Computed values

MACE-MPA-0+D3(BJ) (machine-learned potential) gives cubic ScN (+3% uniaxial strain along [001], other dimensions held) an E_strain of 12.03 meV atom⁻¹ and a uniaxial normal stress (compression negative) of 10.75 GPa.
PET-OMat-S (machine-learned potential) gives ordered CdS0.5Se0.5 in I2_12_12_1 (-2% biaxial strain in the (001) plane) an E_strain of 3.343 meV atom⁻¹ and a mean in-plane stress σ∥ (positive = tensile) of -0.960 GPa.
SevenNet-l3i5 (machine-learned potential) predicts that a sheet of WSe2 (+0.5% biaxial strain in its plane) has an E_strain of 0.699 meV atom⁻¹ and an average in-plane stress σ2D (+ tensile, − compressive) of 0.693 N/m.
PET-OMat-S (machine-learned potential) predicts that a two-dimensional crystal of Pt1 Se2 (-2.4% uniaxial strain in its plane, at right angles to a shortest lattice vector) has an E_strain of 4.001 meV atom⁻¹ and a 2D uniaxial stress σ (positive in tension) of -1.322 N/m.
MACE-MPA-0 (machine-learned potential) gives Ga1 In1 O6 Sc2 in R3 (-2.25% uniaxial strain along [11-20]) an E_strain of 3.725 meV atom⁻¹ and a uniaxial normal stress (compression negative) of -4.371 GPa.
PET-OMat-S (machine-learned potential) gives rutile TiO2 in P42/mnm (+1% uniaxial strain along [100]) an E_strain of 0.490 meV atom⁻¹ and a uniaxial normal stress (compression negative) of 1.534 GPa.
PET-OMat-S+D3(BJ) (machine-learned potential) predicts that InGa3O6 in Cm (-1% uniaxial strain along [100]) has an E_strain of 0.458 meV atom⁻¹ and a uniaxial normal stress (compression negative) of -1.286 GPa.
Tersoff (force field) predicts that SiGe7 in P3m1 (-4.5% uniaxial strain along [0001]) has an E_strain of 23.11 meV atom⁻¹ and a uniaxial normal stress (compression negative) of -7.389 GPa.
WC predicts that α-quartz SiO2 (-1% uniaxial strain along [0001]) has an E_strain of 0.469 meV atom⁻¹ and a uniaxial normal stress (compression negative) of -0.924 GPa.
PET-OMAD-S (machine-learned potential) gives TaV2CN2 in Amm2 (-2.4% biaxial strain in the (001) plane) an E_strain of 24.37 meV atom⁻¹ and a mean in-plane stress σ∥ (positive = tensile) of -18.58 GPa.
PET-OMat-S (machine-learned potential) predicts that B2 VMn (-3% biaxial strain in the (001) plane) has an E_strain of 35.36 meV atom⁻¹ and a mean in-plane stress σ∥ (positive = tensile) of -16.63 GPa.
r²SCAN+rVV10 gives S2 Ti1 in P-3m1 (+3% biaxial strain in the (0001) plane, other dimensions held) an E_strain of 18.35 meV atom⁻¹ and a mean in-plane stress σ∥ (positive = tensile) of 4.983 GPa.